With evGW0@r2SCAN, we obtain for Al$_{2}$SiSe (space group I-42d, tetragonal) (under 4 GPa) a calculated band gap E$_{g}$ of 1.88 eV.
Calculations on Ba2SrY3Ag3Al3 (space group Imm2) (on the lattice of Ba2SrY3Ag3In3) with HSE12 yield a calculated band gap E$_{g}$ of 0.00 eV.